* amorphous SiO2 with 4.1 OH per nm², reaction [CHO2]* + Mo(CO)6 → [CHO2]Mo(CO)5* + CO at a full inhibitor layer of HCOOH (bound by HCOOH + OH* → CHO2* + H2O; 4.1 per nm²), 1.45 nm² cell, gas at 10 Pa: transition-state theory on HSE06-D3(BJ)//r2SCAN+rVV10 (remark: not checked against measurements; from a constrained structure, not a true saddle; one patch of a glass that a learned potential made; the slab has a lower form; with estimated vibrations) base-10 logarithm of the per-site net rate in s⁻¹ at 150 °C, assuming no competing reactions -10.5, base-10 logarithm of the per-site net rate in s⁻¹ at 250 °C, assuming no competing reactions -8.5, base-10 logarithm of the per-site net rate in s⁻¹ at 350 °C, assuming no competing reactions -7.0